[PBEsol] α-cristobalite SiO2(101) slab bearing 4.9 single silanols (≡Si-OH) per square nanometer of surface, band of the O-H stretch of OH bonded to Si (the higher in wavenumber of 2 such; one mode per cell) at the reacting site before the step La-O-H* + HfCl4 → La-O-HfCl3* + HCl (earlier: LaCp3 binds at O-H and loses Cp as CpH, then H2O replaces the grafted group's Cp with OH, releasing CpH (twice)), A_cell = 1.6 nm² (remark: such values missed their lab check in r2SCAN+rVV10; other bonds also changed, which the equation doesn't show): harmonic normal-mode frequency = 3731 cm^-1